{"compound": "Si0.5Ge0.5(100), with OH on each dimer's Si and H on its Ge, on alternate sides of the row", "system": "surface O atom (bonded to H, and to Si of the adsorbate; donating an H bond to O; 0.2 Å above the adsorbate-free surface's top heavy atom) beside reacted SiHMe3 (split into C3H10OSi (with OH from the slab, with no bond to the surface) and H (on Si)), coverage 0.82 per nm²", "method": "PBEsol ΔSCF on r²SCAN+rVV10 geometries", "remark": "its lab check passed, but had no case like this; one random arrangement of the alloy; other products may be lower", "O 1s binding energy (referenced to the vacuum level of the adsorbate-free surface, calibrated to one measured line) [eV]": 535.91}
{"compound": "bare a-Al2O3", "system": "surface O atom (bonded to 2 Al; 2.8 Å below the adsorbate-free surface's top heavy atom) beside reacted acetylacetone (enol) (split into C5H7O2 (on Al) and H (on O)), surface concentration Γ = 0.90 nm⁻²", "method": "PBEsol ΔSCF on r²SCAN+rVV10 geometries", "remark": "one small patch, and a learned potential made the glass; other products may be lower", "O 1s binding energy (referenced to the vacuum level of the adsorbate-free surface, calibrated to one measured line) [eV]": 536.20, "O 1s CLS relative to the substrate component [eV]": -0.69}
{"compound": "Ir(111), with a quarter layer of O in fcc hollows (2×2)", "system": "surface O atom (bonded to Ir, and to Si of the adsorbate; 0.8 Å above the adsorbate-free surface's top heavy atom) beside intact adsorbed SiCl2, coverage 0.98 per nm²", "method": "r²SCAN ΔSCF on r²SCAN+rVV10 geometries", "remark": "its lab check passed, but had no case like this; a bond of the surface opens", "BE(O 1s) relative to the Fermi edge with single-line experimental calibration [eV]": 529.13}
{"compound": "low-cristobalite SiO2 (101) facet carrying trimethylsilyloxy groups at 2.4/nm² and OH at 2.4/nm²", "system": "surface O atom (bonded to H and Si, and to Ti of the adsorbate; 3.3 Å below the adsorbate-free surface's top heavy atom) beside intact adsorbed TiF4, surface concentration Γ = 0.61 nm⁻²", "method": "HSE06 ΔSCF on r²SCAN+rVV10 geometries", "remark": "its lab check passed, but had no case like this; one of several forms of this termination", "O 1s binding energy (referenced to the vacuum level of the adsorbate-free surface, calibrated to one measured line) [eV]": 538.89, "O 1s CLS relative to the substrate component [eV]": 1.66}
{"compound": "surface-hydroxylated m-ZrO2(-111) (4.5 OH_br/nm²)", "system": "surface O atom (bonded to H and Zr, and to Al of the adsorbate; 0.8 Å above the adsorbate-free surface's top heavy atom) beside intact adsorbed AlCl3, surface concentration Γ = 0.75 nm⁻²", "method": "PBEsol ΔSCF on r²SCAN+rVV10 geometries", "remark": "its lab check passed, but had no case like this; a bond of the surface opens", "O 1s binding energy (referenced to the vacuum level of the adsorbate-free surface, calibrated to one measured line) [eV]": 536.82, "O 1s CLS relative to the substrate component [eV]": 1.99}
{"compound": "hydroxylated wurtzite ZnO(10-10), with 3.0 terminal OH, 3.0 bridging OH and 3.0 H2O per nm²", "system": "O atom (in C4H10AlO; bonded to C and Al; accepting an H bond from O) of the adsorbed product of the step O-H* + AlMe2(OiPr) → O-AlMe(OiPr)* + CH4, coverage 0.75 per nm²", "method": "PBEsol ΔSCF on r²SCAN+rVV10 geometries", "remark": "its lab check passed, but had no case like this; the product may have lower forms", "O 1s binding energy (referenced to the vacuum level of the adsorbate-free surface, calibrated to one measured line) [eV]": 535.87, "O 1s CLS relative to the substrate component [eV]": 0.82}
{"compound": "monoclinic HfO2(001) after fluorination, with 7.6 F atoms/nm² in bridge sites", "system": "O atom (bonded to O and 2 Hf of the surface) of adsorbed atomic O, surface concentration Γ = 0.95 nm⁻²", "method": "r²SCAN ΔSCF on r²SCAN+rVV10 geometries", "remark": "its lab check passed, but had no case like this; one of several forms of this termination; the surface is metastable, as it has a lower form; less sure, as electrons probably drifted into a level that the hole pulls down", "O 1s binding energy (referenced to the vacuum level of the adsorbate-free surface, calibrated to one measured line) [eV]": 538.25, "O 1s CLS relative to the substrate component [eV]": 1.81, "final-state contribution to the O 1s core-level shift relative to the substrate peak [eV]": 0.40}
{"compound": "amorphous HfO2 between W(110) electrodes with 6.2 more O per nm²", "system": "added O atom (bonded to 3 W at 2.11 to 2.26 Å and 2 Hf at 2.41 to 2.43 Å; 1.4 Å outside the electrode's outer plane) at interstitial O (1.4 Å outside the electrode's outer plane) in a stack", "method": "r²SCAN ΔSCF", "remark": "atoms' shifts narrowly missed their lab check; one small model of the interface; the stack has a lower, rebuilt form; the oxide's binding energies are probably too high", "O 1s XPS peak position in binding energy (EF = 0, calibrated to one measured peak) [eV]": 531.16}
{"compound": "bare (010) β-Ga2O3", "system": "surface O atom (bonded to Ga, and to C of the adsorbate; 0.1 Å below the adsorbate-free surface's top heavy atom) beside reacted hexafluorobutadiene (split into F (on Ga) and C4F5 (on Ga and O)), surface concentration Γ = 0.73 nm⁻²", "method": "PBEsol ΔSCF on r²SCAN+rVV10 geometries", "remark": "its lab check passed, but had no case like this; the surface is metastable, as it has a lower form; other products may be lower", "O 1s binding energy (referenced to the vacuum level of the adsorbate-free surface, calibrated to one measured line) [eV]": 538.55, "O 1s CLS relative to the substrate component [eV]": 2.13}
{"compound": "clean Ti(0001)", "system": "O atom (in C4MoO4; bonded to C, and to 3 Ti of the surface; one of 3 alike) of reacted Mo(CO)6 (split into C4MoO4 (on Ti), C (on Ti), O (on Ti) and CO (on Ti)), surface concentration Γ = 0.84 nm⁻²", "method": "r²SCAN ΔSCF on r²SCAN+rVV10 geometries", "remark": "its lab check passed, but had no case like this; other products may be lower", "BE(O 1s) relative to the Fermi edge with single-line experimental calibration [eV]": 532.10}
{"compound": "OH-terminated amorphous Ta2O5 (4.7 OH nm⁻²)", "system": "surface O atom (bonded to H and Ta, and to Hf of the adsorbate; 1.9 Å below the adsorbate-free surface's top heavy atom) beside intact adsorbed HfCl4, surface concentration Γ = 0.79 nm⁻²", "method": "PBEsol ΔSCF on r²SCAN+rVV10 geometries", "remark": "its lab check passed, but had no case like this; one small patch, and a learned potential made the glass; the surface is metastable, as it has a lower form", "O 1s binding energy (referenced to the vacuum level of the adsorbate-free surface, calibrated to one measured line) [eV]": 536.59, "O 1s CLS relative to the substrate component [eV]": 1.25}
{"compound": "ZrO2 (amorphous) between the (111) faces of two platinum electrodes", "system": "O atom (bonded to 3 Zr at 2.02 to 2.52 Å; 4.4 Å into the amorphous ZrO2 from the electrode's outer plane) in a stack", "method": "LAK ΔSCF on r²SCAN geometries", "remark": "atoms' shifts narrowly missed their lab check; one small model of the interface; the oxide's binding energies are probably too high", "O 1s XPS peak position in binding energy (EF = 0, calibrated to one measured peak) [eV]": 528.81}
{"compound": "bare Al(111)", "system": "O atom (bonded to C and Si, and to Al of the surface) of intact adsorbed Si(OEt)4, coverage 0.91 per nm²", "method": "r²SCAN ΔSCF on r²SCAN+rVV10 geometries", "remark": "its lab check passed, but had no case like this", "BE(O 1s) relative to the Fermi edge with single-line experimental calibration [eV]": 533.60}
{"compound": "Ge(100)-(2×1), with one OH and one H on each dimer, and every OH on the same side of the row", "system": "surface O atom (bonded to Ge, and to Si of the adsorbate; level with the adsorbate-free surface's top heavy atom) beside the adsorbed product of the step O-H* + SiH2(NEt2)2 → O-SiH2(NEt2)* + HNEt2, coverage 0.78 per nm²", "method": "HSE06 ΔSCF on r²SCAN+rVV10 geometries", "remark": "its lab check passed, but had no case like this; the product may have lower forms", "O 1s binding energy (referenced to the vacuum level of the adsorbate-free surface, calibrated to one measured line) [eV]": 535.63}
{"compound": "Si(100)-(2×1) with every dimer capped by one NH2 and one H, the NH2 groups aligned on one side of the row", "system": "O atom (bonded to C and Al; accepting an H bond from N) of intact adsorbed AlMe2(OiPr), surface concentration Γ = 0.85 nm⁻²", "method": "HSE06 ΔSCF on r²SCAN+rVV10 geometries", "remark": "its lab check passed, but had no case like this", "O 1s binding energy (referenced to the vacuum level of the adsorbate-free surface, calibrated to one measured line) [eV]": 534.61}
{"compound": "clean Mo(110)", "system": "O atom (bonded to C; one of 3 alike) of intact adsorbed Cr(CO)6, surface concentration Γ = 0.89 nm⁻²", "method": "PBEsol ΔSCF on r²SCAN+rVV10 geometries", "remark": "its lab check passed, but had no case like this; a charge-transfer final state, so the main line may lie higher", "BE(O 1s) relative to the Fermi edge with single-line experimental calibration [eV]": 532.77}
{"compound": "hydroxylated anatase TiO2 (001) facet with 4.7 singly coordinated OH groups per nm²", "system": "surface O atom (bonded to H and Ti, and to Al of the adsorbate; donating an H bond to O; level with the adsorbate-free surface's top heavy atom) beside the adsorbed product of the step O-H* + AlCl3 → O-AlCl2* + HCl, surface concentration Γ = 0.78 nm⁻²", "method": "r²SCAN ΔSCF on r²SCAN+rVV10 geometries", "remark": "its lab check passed, but had no case like this; the real surface's full reconstruction is left out; the product may have lower forms", "O 1s binding energy (referenced to the vacuum level of the adsorbate-free surface, calibrated to one measured line) [eV]": 537.80, "O 1s CLS relative to the substrate component [eV]": 2.14, "initial-state term of ΔEB(O 1s) relative to the substrate line [eV]": 0.59, "final-state contribution to the O 1s core-level shift relative to the substrate peak [eV]": 1.55}
{"compound": "bixbyite In2O3(111) fluorinated to 3.4 bridge-bonded F atoms nm⁻²", "system": "surface O atom (bonded to H and 3 In; 0.8 Å below the adsorbate-free surface's top heavy atom) beside reacted HCOOH (split into CHO2 (on In) and H (on O)), surface concentration Γ = 0.56 nm⁻²", "method": "HSE06 ΔSCF on r²SCAN+rVV10 geometries", "remark": "its lab check passed, but had no case like this; other products may be lower", "O 1s binding energy (referenced to the vacuum level of the adsorbate-free surface, calibrated to one measured line) [eV]": 537.98, "O 1s CLS relative to the substrate component [eV]": 2.61}
{"compound": "clean Ru(0001)", "system": "O atom (bonded to C and Si) of intact adsorbed Si(nPr)(OMe)3, surface concentration Γ = 0.63 nm⁻²", "method": "PBEsol ΔSCF on r²SCAN+rVV10 geometries", "remark": "its lab check passed, but had no case like this", "BE(O 1s) relative to the Fermi edge with single-line experimental calibration [eV]": 533.04}
{"compound": "hydroxylated hexagonal La2O3(0001) (10.0 OH/nm²)", "system": "O atom (bonded to H and C, and to La of the surface; donating an H bond to O) of intact adsorbed acetylacetone (enol), surface concentration Γ = 0.83 nm⁻²", "method": "HSE06 ΔSCF on r²SCAN+rVV10 geometries", "remark": "its lab check passed, but had no case like this; one of several forms of this termination; the surface is metastable, as it has a lower form; at best metastable, as a reacted form is lower; a bond of the surface opens; a little less sure, as it converged slowly", "O 1s binding energy (referenced to the vacuum level of the adsorbate-free surface, calibrated to one measured line) [eV]": 535.62}
{"compound": "β-Si3N4(0001) with 6.0 OH and 6.0 NH per nm²", "system": "surface O atom (bonded to Si, and to Zr of the adsorbate; accepting 2 H bonds from N; level with the adsorbate-free surface's top heavy atom) beside reacted Zr(NMe2)4 (turned into C8H25N4Zr (with H from the slab, on O)), coverage 0.67 per nm²", "method": "HSE06 ΔSCF on r²SCAN+rVV10 geometries", "remark": "its lab check passed, but had no case like this; the surface is metastable, as it has a lower form; other products may be lower", "O 1s binding energy (referenced to the vacuum level of the adsorbate-free surface, calibrated to one measured line) [eV]": 535.87}
{"compound": "amorphous SiO2 on the (001) surface of β-Ga2O3", "system": "mean line of the regular O atoms inside the amorphous SiO2 in a stack", "method": "HSE06 ΔSCF", "remark": "one small model of the interface; includes this model's interface dipole", "core-level O 1s binding energy (from the valence band maximum of β-Ga2O3, calibrated to one measured line) [eV]": 528.75}
{"compound": "hydroxylated rutile SnO2(110) slab, 4.7 terminal OH and 4.7 μ-OH per nm²", "system": "surface O atom (bonded to H and Sn, and to In of the adsorbate; 0.1 Å above the adsorbate-free surface's top heavy atom; one of 2 alike) beside the adsorbed product of the step O-H* + O-InMe2* → (O)2InMe* + CH4 (earlier: InMe3 binds at O-H and loses Me as CH4), surface concentration Γ = 0.78 nm⁻²", "method": "PBEsol ΔSCF on r²SCAN+rVV10 geometries", "remark": "its lab check passed, but had no case like this; the product may have lower forms", "O 1s binding energy (referenced to the vacuum level of the adsorbate-free surface, calibrated to one measured line) [eV]": 537.06, "O 1s CLS relative to the substrate component [eV]": 1.12}
{"compound": "AlN(0001), with OH on three in four of the top Al atoms and H2O on the rest", "system": "surface O atom (bonded to 2 H and Al; donating an H bond to Cl, donating an H bond to O; level with the adsorbate-free surface's top heavy atom) beside reacted HCl (split into Cl (with no bond to the surface) and H (on O)), coverage 1.00 per nm²", "method": "r²SCAN ΔSCF on r²SCAN+rVV10 geometries", "remark": "its lab check passed, but had no case like this; the slab has an unscreened polarization field; the surface is metastable, as it has a lower form; the slab's own field lowers the top's lines by roughly 0.55 eV against the substrate's; other products may be lower", "O 1s binding energy (referenced to the vacuum level of the adsorbate-free surface, calibrated to one measured line) [eV]": 537.80}
{"compound": "clean (110)-oriented In0.5Ga0.5As surface", "system": "O atom (bonded to H and C; donating an H bond to O) of intact adsorbed acetylacetone (enol), surface concentration Γ = 0.69 nm⁻²", "method": "r²SCAN ΔSCF on r²SCAN+rVV10 geometries", "remark": "its lab check passed, but had no case like this; the alloy is an ordered stand-in; less sure, as electrons probably drifted into a level that the hole pulls down", "O 1s binding energy (referenced to the vacuum level of the adsorbate-free surface, calibrated to one measured line) [eV]": 538.53}
{"compound": "TiN(111)/orthorhombic Hf0.5Zr0.5O2/TiN(111) stack", "system": "added O atom (bonded to 4 Ti at 1.90 to 2.01 Å; 2.6 Å into the electrode from the electrode's outer plane that the polarization points towards) at interstitial O (2.6 Å into the electrode from the electrode's outer plane that the polarization points towards) in a stack", "method": "LAK ΔSCF on r²SCAN geometries", "remark": "atoms' shifts narrowly missed their lab check; one small model of the interface; a lower structure may be missing; the stack's own moments are left out", "O 1s XPS peak position in binding energy (EF = 0, calibrated to one measured peak) [eV]": 530.16}
{"compound": "bare Co(0001)", "system": "O atom (in OH; bonded to H, and to 3 Co of the surface) of the adsorbed product of the step H2O → OH* + H* (H2O dissociates at a bond to H), coverage 1.19 per nm²", "method": "RPBE ΔSCF on r²SCAN+rVV10 geometries", "remark": "the product may have lower forms", "BE(O 1s) relative to the Fermi edge with single-line experimental calibration [eV]": 531.57}